r2SCAN meta-GGA gives Cu_Co in tetragonal ScCoIn₅ (P4/mmm) (1 in every 4 substituted) an a-axis lattice constant of 4.508 angstrom, a c lattice constant of 7.297 angstrom, a mean distance between the dopant and its 8 nearest neighbours of 2.726 angstrom and a relative change in volume per atom of 1.164 %.

r2SCAN meta-GGA gives Lu substituting for Y in YIr2GaSi (P4/nmm) (1 in 8) an a-axis lattice constant of 4.065 angstrom, a c lattice constant of 10.32 angstrom, a mean distance between the dopant and its 16 nearest neighbours of 3.175 angstrom and a relative change in volume per atom of -0.332 %.